* ordered Si0.5Sn0.5 (P-6m2), at 1 gigapascals: PET-OMAD-S (machine-learned potential) softest optical mode frequency at q = 0 (negative if unstable) 44.61 cm^-1, average lattice thermal conductivity at 300 K 32.34 W/mK, in-plane (⊥ c) lattice thermal conductivity at 300 K 34.29 W/mK, κph ∥ c at 300 K 28.45 W/mK, mean phonon thermal conductivity κph at 300 K, excluding phonon-isotope scattering 36.44 W/mK
* MgPdZn2 (P4/mmm): r2SCAN softest optical mode frequency at q = 0 (negative if unstable) 115.9 cm^-1, e-ph resistivity at 300 K (I ∥ ab) 6.177 μΩ·cm, e-ph resistivity at 300 K (I ∥ c) 7.872 μΩ·cm, e-ph coupling constant 0.383, electronic MFP λe (T = 300 K) 13.60 nm
* MgScTi (P3m1), same cell size and shape as MgScZr: PET-MAD-S 1.6 (machine-learned potential) softest optical mode frequency at q = 0 (negative if unstable) 88.45 cm^-1
* yttrium(III) selenide (C2/m), (001) biaxial strain, ε∥ = +3%, ε⊥ = 0: PBEsol softest optical mode frequency at q = 0 (negative if unstable) 69.51 cm^-1